First-principles data

compound	space group	system	functional	calculated minimum direct band gap [eV]	lab value
MgNaAs	P4/nmm, #129	(001) face, thickness t = 21.6 Å	HSE03	1.490	-
SnO	Pmn2₁, #31	-	HSEsol	2.771	SnO (P4/nmm): smallest direct gap 2.27 eV
ordered CdSe₀.₅Te₀.₅	P3m1, #156	(11-20) face, thickness t = 4.5 Å	HSEsol	2.944	-
ScSbSe2Te	R3m	sheet, 1 layer	r2SCAN meta-GGA	0.819	-